Compound; Case; Method; Result
fluorinated wurtzite ZnO(0001), with 5.6 bridging F per nm²; recoil ejection of O from the surface, 8.959 eV O recoil perpendicular to and away from the surface, site 1.69 Å below the outermost atom, 4 O–Zn surface bonds, cell area 1.08 nm², 0 K, one run; r2SCAN molecular dynamics; "normal translational energy En of O at time 58.63 fs 0.81 eV; normal translational energy En of O at time 76.62 fs 0.59 eV"
(100) surface of aluminum, initially bare, with 0.8 oxygen atoms added per square nanometer; recoil ejection of O from the surface, single recoil event of 9.129 eV, outermost O knocked outward at 0° to the surface normal, 3 O-Al bonds to the substrate, 1.27 nm² supercell at 0 K; r2SCAN molecular dynamics; "normal translational energy En of O at time 5.24 fs 8.00 eV; normal translational energy En of O at time 11.12 fs 5.58 eV; normal translational energy En of O at time 17.1 fs 3.61 eV; normal translational energy En of O at time 26.12 fs 2.33 eV; normal translational energy En of O at time 36.97 fs 1.67 eV; normal translational energy En of O at time 47.34 fs 1.32 eV"